{"formula": "CH3OH* on Ru(0001) with C5H5 preadsorbed at 1.3 nm⁻²", "case": "1.59 nm² cell", "xc": "RPBE//rev-vdW-DF2", "remark": "the same calculation in rev-vdW-DF2 missed its lab check on clean surfaces; the clean surface's cell may differ in width", "weakening of adsorption relative to the clean surface (positive if weaker) [eV]": 0.15}